First-principles data

RbAgSe4 (P212121), Ag vacancy by r²SCAN+rVV10 with HSE06 band edges (remark: From another starting structure this defect rearranged the whole cell, so a lower form exists, its energies are upper limits, and its levels may be wrong) -> number of unpaired electrons (q = +1) 0.00, number of unpaired electrons (q = 0) 1, number of unpaired electrons (q = -1) 0.00
LaO9Ta3 (Pnma, No. 62), N-for-O substitution, Wyckoff position 8d at (0.03, 0.03, 0.16) by r²SCAN with HSE06 band edges -> number of unpaired electrons (q = +3) 0.00, number of unpaired electrons (q = +2) 1, number of unpaired electrons (q = +1) 0.00, number of unpaired electrons (q = -1) 0.00
KLaNaNbO5 (P4/nmm, No. 129), missing K atom by r²SCAN with HSE06 band edges (remark: further charges may be stable) -> number of unpaired electrons (q = 0) 1, number of unpaired electrons (q = -1) 0.00
GeO4Ti (P2_1/c, No. 14), Ti self-interstitial by r²SCAN with HSE06 band edges (remark: further charges may be stable) -> number of unpaired electrons (q = +4) 0.00, number of unpaired electrons (q = +3) 1, number of unpaired electrons (q = +2) 0.00
Ge2ON2 (Cmc21), O on N's site by r²SCAN with HSE06 band edges -> number of unpaired electrons (q = +1) 0.00, number of unpaired electrons (q = 0) 1, number of unpaired electrons (q = -1) 0.00
Ba2In2O5 (Ima2), Mg on In's site, site 4b at 0.25 0.56 0.03 by r²SCAN with HSE06 band edges (remark: further charges may be stable) -> number of unpaired electrons (q = 0) 1, number of unpaired electrons (q = -1) 0.00
Ca4N4Si (P2_1/c, No. 14), Cr-for-Ca substitution, at (0.05, 0.08, 0.38) on a 4e lattice site by r²SCAN with HSE06 band edges (remark: further charges may be stable) -> number of unpaired electrons (q = +4) 0.00, number of unpaired electrons (q = +3) 1, number of unpaired electrons (q = +2) 2, number of unpaired electrons (q = +1) 3, number of unpaired electrons (q = 0) 4
Cu2MgS4Si (I-42m, No. 121), Al-for-Mg substitution by r²SCAN with HSE06 band edges (remark: further charges may be stable) -> number of unpaired electrons (q = +1) 0.00, number of unpaired electrons (q = 0) 1
lisiguangite (BiCuPtS3), Cu-on-Pt antisite by r²SCAN with HSE06 band edges (remark: further charges may be stable) -> number of unpaired electrons (q = 0) 1, number of unpaired electrons (q = -1) 0.00
CCuNS (P6_3mc, No. 186), Cu self-interstitial by r²SCAN with HSE06 band edges -> number of unpaired electrons (q = +1) 0.00, number of unpaired electrons (q = -1) 0.00, number of unpaired electrons (q = -2) 1, number of unpaired electrons (q = -3) 0.00
O2ScSeY (P2_1/m, No. 11), missing Y atom by r²SCAN with HSE06 band edges (remark: further charges may be stable) -> number of unpaired electrons (q = +1) 0.00, number of unpaired electrons (q = -1) 0.00, number of unpaired electrons (q = -2) 1, number of unpaired electrons (q = -3) 0.00
Dy2OS2 (P2_1/c, No. 14), missing S atom, at (0.42, 0.22, 0.47) on a 4e lattice site by r²SCAN with HSE06 band edges (remark: further charges may be stable) -> number of unpaired electrons (q = +2) 0.00, number of unpaired electrons (q = +1) 1, number of unpaired electrons (q = 0) 0.00
AsBePSi (Cc, No. 9), Ni-for-Be substitution by r²SCAN with HSE06 band edges -> number of unpaired electrons (q = +1) 3, number of unpaired electrons (q = 0) 2, number of unpaired electrons (q = -1) 1
cubic AlP, O-for-P substitution by r²SCAN with HSE06 band edges -> number of unpaired electrons (q = +1) 0.00, number of unpaired electrons (q = 0) 1, number of unpaired electrons (q = -1) 0.00
ordered Mg0.75Hg0.25S (P-43m, No. 215), S-on-Hg antisite by r²SCAN with HSE06 band edges -> number of unpaired electrons (q = +2) 0.00, number of unpaired electrons (q = +1) 1, number of unpaired electrons (q = 0) 0.00, number of unpaired electrons (q = -1) 1, number of unpaired electrons (q = -2) 0.00
ordered Mg0.5Hg0.5O (R-3m, No. 166), Fe-for-Mg substitution by r²SCAN with HSE06 band edges -> number of unpaired electrons (q = +1) 5, number of unpaired electrons (q = 0) 4
S3SnSr (Pnma, No. 62), Sb-for-Sn substitution by r²SCAN with HSE06 band edges -> number of unpaired electrons (q = +1) 0.00, number of unpaired electrons (q = 0) 1, number of unpaired electrons (q = -1) 0.00
wolframite-type NbO4Sc, Sc-on-Nb antisite by r²SCAN with HSE06 band edges (remark: further charges may be stable) -> number of unpaired electrons (q = +3) 1, number of unpaired electrons (q = +2) 0.00, number of unpaired electrons (q = -1) 1, number of unpaired electrons (q = -2) 0.00
ordered Mg0.25Cd0.75Te (P-43m, No. 215), Cd-on-Te antisite by r²SCAN+rVV10 with HSE06 band edges (remark: further charges may be stable) -> number of unpaired electrons (q = +2) 0.00, number of unpaired electrons (q = 0) 0.00, number of unpaired electrons (q = -1) 1
α-BLi3O3, B self-interstitial by r²SCAN with HSE06 band edges -> number of unpaired electrons (q = +3) 0.00, number of unpaired electrons (q = +2) 1, number of unpaired electrons (q = +1) 0.00, number of unpaired electrons (q = 0) 1, number of unpaired electrons (q = -1) 0.00, number of unpaired electrons (q = -2) 1
KMgP3O9 (P-6c2), Mg vacancy by r²SCAN with HSE06 band edges (remark: further charges may be stable) -> number of unpaired electrons (q = -1) 1, number of unpaired electrons (q = -2) 0.00
BeCu2S4Si (I-42m, No. 121), missing Si atom by r²SCAN with HSE06 band edges (remark: further charges may be stable) -> number of unpaired electrons (q = -3) 1, number of unpaired electrons (q = -4) 0.00
marcasite P2Ru, Si-for-P substitution by r²SCAN with HSE06 band edges (remark: further charges may be stable) -> number of unpaired electrons (q = 0) 1, number of unpaired electrons (q = -1) 0.00
ordered Ba0.25Sr0.75O (Cmmm, No. 65), missing O atom, 4h site at (0.26, 0, 0.5) by r²SCAN with HSE06 band edges (remark: further charges may be stable) -> number of unpaired electrons (q = +2) 0.00, number of unpaired electrons (q = +1) 1, number of unpaired electrons (q = 0) 0.00